According to rev-vdW-DF2//r2SCAN+rVV10, the etch step (*O)2Si(OH)2 + HF(g) → (*O)SiF(OH)2 + *OH (HF breaking the Si-O back bond) on amorphous SiO2 with an OH coverage of 4.1 nm⁻² (Si site with initial Si–O bond lengths of 1.60, 1.63, 1.64 and 1.64 Å, cell area 1.45 nm²) (remark: r2SCAN+rVV10 missed its lab check on barriers; one patch of a glass that a learned potential made; one site of one small amorphous model; the surface is metastable, as it has a lower form) has an activation energy from the adsorbed state of 1.19 eV and an activation energy of the reverse reaction of 0.92 eV.

According to r2SCAN molecular dynamics, one impact of a neutral 25 eV Kr atom on monolayer of WSe2 (incident along the normal, aimed at a point 0.1 Å from the highest W atom, on a line that passes 1.84 Å from Se at the top and 1.87 Å from Se at the top, slab at 0 K, depths below the host's highest atom, negative above it) (remark: one trajectory, not a mean) has an E_kin,slab(t = 1.3 fs) of 0.00 eV, an E_kin,slab(t = 9.8 fs) of 0.00 eV, an E_kin,slab(t = 18.5 fs) of 0.01 eV, an E_kin,slab(t = 27.5 fs) of 0.13 eV, an E_kin,slab(t = 38 fs) of 1.52 eV and an E_kin,slab(t = 40.7 fs) of 2.35 eV.

According to LAK on r2SCAN geometries, an O atom (bonded to 3 In and 1 Zn; 3.05 Å from the defect) at an O vacancy with one H 3.8 Å away (charge -1; as H on metal; the missing O was bonded to 3 In and 1 Zn; the metals nearest to the vacant site are Zn at 1.8 Å, In at 1.8 Å, In at 2.2 Å, Zn at 2.9 Å and In at 3.2 Å) in amorphous In-Zn mixed oxide with a molar In-to-Zn ratio of 2:1 (remark: such values missed their lab check; a learned potential made the glass; it may ionize in a larger cell; metals trap two of the electrons, and in HSE06 such forms are almost never as stable as charge +1; the sign means little, as η is near 1) has a ¹⁷O QCC (C_Q) of -1.85 MHz.

According to r2SCAN+rVV10, the band of the C-O stretch of CO bonded to Ru (the lower in wavenumber of 2 such; one mode per cell) at the reacting site after the step Ru(chd)(CO)3 → Ru(chd)(CO)2* + CO (chd = 1,3-cyclohexadiene) on hydroxylated α-Al2O3(0001) (15.3 bridging OH/nm²) (in-plane cell area of 1.4 nm²) (remark: such values missed their lab check in r2SCAN+rVV10; the product may have lower forms) has a harmonic frequency of 1966 cm^-1 and an ω_harm (D in place of H) of 1965 cm^-1.

At the DFT-r2SCAN level, Ru (Fm-3m) (under hydrostatic tension) (remark: run without spin, though a magnetic state lies lower at the highest stress) shows a separation r(Ru–Ru) of the neighboring atoms pulled apart most on loading to 0% mean linear strain of 2.676 angstrom, a separation r(Ru–Ru) of the neighboring atoms pulled apart most on loading to 0.8% mean linear strain of 2.698 angstrom and a separation r(Ru–Ru) of the neighboring atoms pulled apart most on loading to 2% mean linear strain of 2.730 angstrom.

At the r2SCAN + harmonic transition-state theory level, an N vacancy near the interface of Al0.5Ga0.5N strained in-plane to the GaN(0001) lattice (1.0 Å into the Al0.5Ga0.5N from interface 1, the Ga face, (0001), of GaN against Al0.5Ga0.5N, total charge +2, reaction: H in the N vacancy → the vacancy + H on a nearby anion) (remark: one path at one site in one model; only H's modes are counted; no tunnelling; not checked against measurements) shows a k_H/k_D for the forward reaction at 125 °C of 1.1 and a k_H/k_D for the forward reaction at 400 °C of 1.3.

According to HISS, interstitial H in amorphous In-Ga-Sn oxide (In:Ga:Sn = 1:1:1) (Fermi level at the conduction band minimum, against ½H2) (remark: a learned potential made the glass; not checked against measurements) has a standard deviation of the defect formation energy across sites (q = +1) of 0.36 eV and a standard deviation of the formation energy over sites in charge state -1 (only hydride configurations counted for charge -1) of 0.36 eV.

According to HSE06-D3(BJ) on r2SCAN+rVV10 geometries, an antiparallel bilayer of GaSe-type AlS on GaS sliding from AbbA BaaB to AbbA CbbC stacking (stacking listed bottom to top, anions in uppercase, layers strained to a common in-plane lattice constant) (remark: not checked against measurements) has a change in the electrostatic potential rise from the vacuum below to the vacuum above of 19.3 mV and a switchable 2D polarization (half the absolute change in out-of-plane dipole moment per unit area) of 0.086 pC/m.

According to r2SCAN+rVV10, the reaction NH2(surface) + 1/2 Cl2(g) → Cl(surface) + 1/2 N2(g) + H2(g) on NH2/NH-terminated β-Si3N4(10-10) (4.5/4.5 per nm²) after swapping 0.8 NH2 per nm² for Cl (surface area of 1.32 nm² per cell) (remark: not checked against measurements) has an average reaction energy from zero to this coverage of -0.33 eV.

According to finite-field PBEsol, those unreacted Si-H bonds that were held in place (7 per cell) around the step Si-H* + Hf(NEtMe)4 → Si-NEtMe* + HfH(NEtMe)3 on H/Si(100)-(2×1) at 1 ML coverage (one H on each dimerized Si) (in-plane cell area of 1.2 nm²) (remark: not checked against measurements; the product may have lower forms; each bond is taken as a local mode) has a post-reaction IR intensity summed over their stretching modes, with the field perpendicular to the surface of 88 km/mol.

According to DFT-r2SCAN, an O atom (neighbours Zn at 1.99 Å (which has 4 O), Zn at 2.02 Å (5 O), In at 2.09 Å (5 O), In at 2.11 Å (6 O); 2.61 Å from the defect) at an O vacancy holding one H (charge +1; as H on metal; the missing O was bonded to 1 In and 2 Ga; nearest metals Ga at 1.6 Å, Ga at 2.8 Å, In at 2.8 Å, In at 2.9 Å and Zn at 3.2 Å) in amorphous In-Ga-Zn-O (In:Ga:Zn = 1:2:1) (remark: not checked against measurements; a learned potential made the glass; without the cell's charged background, about 0.2 eV higher per unit of positive charge; with the core hole its sign may differ) has an initial-state chemical shift of the O 1s binding energy from its mean in the defect-free film of -0.23 eV and an initial-state O 1s core-level binding energy shift relative to the same atom in the defect-free structure of 0.22 eV.

At the HSE06 ΔSCF on r2SCAN+rVV10 geometries level, a C atom (in C4F5; bonded to F and 2 C, and to O of the surface) of reacted hexafluorobutadiene (split into F (on Ga) and C4F5 (on Ga and O)) on bare β-Ga2O3(010) (coverage 0.73 per nm²) (remark: its lab check passed, but had no case like this; the surface is metastable, as it has a lower form; other products may be lower) shows a C 1s BE (vs. E_vac of the adsorbate-free surface, one-point calibration to experiment) of 294.43 eV.

According to RPBE, a 6-atom Zn cluster on TiN(111), with a full layer of O in the places of the next N (unreacted with the surface) (remark: the same calculation in r2SCAN+rVV10 missed its lab check; a larger cell may hold a lower, longer shape; an idealized termination) has an energy of the heaped or upright form relative to the flat-lying form of 0.67 eV.

At the RPBE-D3//r2SCAN+rVV10 level, CF4 adsorbed on GaN(0001) with OH on 3/4 of the top Ga atoms and H2O on the remaining 1/4 (intact molecule, surface coverage 0.95 nm^-2) (remark: not checked against measurements; the slab has an unscreened polarization field; the surface is metastable, as it has a lower form) shows a binding energy to the surface (negative if bound) of -0.12 eV.

At the ωB97M-V/C-PCM//B3LYP-D4 level, aqueous Hf-O scission with HF2⁻ as the etching species (HfF3-OHf(OH)3 cluster for HfO2) (with 3 extra explicit water molecules and 1 M etchant, route where the new group first attaches to the metal) (remark: this method missed its lab check; includes the metal's uptake of water; the metal may hold too few waters; forms with a further bridge, which can be much lower, were left out) shows a ΔG of the product complex vs. separated reactants (25 °C) of -251.8 kJ/mol.

According to r2SCAN+rVV10, an interstitial molybdenum atom in stibnite (Sb2S3) (remark: the spin is unsure; a lower state may be missing) has a number of unpaired electrons in the -4 charge state of 2.